Simulation summary

Q: What does PBEsol give for the band of the Si-O stretch of OH bonded to Hf and Si (mixed with the torsion of OH bonded to Si; 2 modes per cell) at the reacting site before the step Hf-O-H* + SiH(NMe2)3 → Hf-O-SiH(NMe2)2* + HNMe2 (earlier: HfCl4 binds at O-H and loses Cl as HCl, then H2O replaces the grafted group's Cl with OH, releasing HCl (three times)) on low-cristobalite SiO₂(101) (single-silanol coverage: 4.9 nm⁻²) (1.6 nm² cell) (remark: such values missed their lab check in r2SCAN+rVV10)?
A: The intensity-weighted ⟨ν̃_harm⟩ is 845 cm⁻¹.

Task: estimate the r2SCAN+rVV10 result for the band of the wag of SiH2 bonded to two Ge (one mode per cell) at the reacting site before the step SiH2* → SiH* + H* (bridging neighbouring atoms of two dimers in one row (Ge and Ge)) on otherwise unpassivated Si(001)-2×1 surface (2.4 nm² cell).
Answer: harmonic frequency 642 cm⁻¹ and ω_harm (D in place of H) 478 cm⁻¹